{"compound": "SrTiO3 in the amorphous state", "system": "reaction Sr-O + H2O → Sr-OH + H-O of one molecule with one Sr-O bond, at one 2.59 Å bond picked as typical, with the attacked Sr bonded to 7 O, and the leaving O to 1 Ti and 3 Sr at angles of 89°, 97° and 110° to the bond, before the molecule comes", "method": "r2SCAN+rVV10", "remark": "a learned potential made the glass", "QTAIM charge of the attacked Sr center [e]": 1.63, "q_Bader(leaving O) [e]": -1.30}